With PBEsol on rescaled r2SCAN geometries, we obtain for C bound to the Ti vacancy in TiRu (Pm3̄m) (C adjacent to 4 Ru and 1 Ti) (remark: not checked against measurements) a ZPE-uncorrected E_bind(C_i–vacancy) with attraction taken as positive of 0.44 eV and a zero-point-corrected vacancy binding energy E_bind of interstitial C (ZPE from r2SCAN, positive when binding is favorable) of 0.48 eV.

With r2SCAN+rVV10 on rescaled r2SCAN geometries, we obtain for C bound to the Si vacancy in tantalum disilicide (TaSi₂) (P6₂22) (C adjacent to 5 Si and 5 Ta) (remark: not checked against measurements) a ZPE-uncorrected E_bind(C_i–vacancy) with attraction taken as positive of 2.13 eV and a zero-point-corrected vacancy binding energy E_bind of interstitial C (ZPE from r2SCAN, positive when binding is favorable) of 2.22 eV.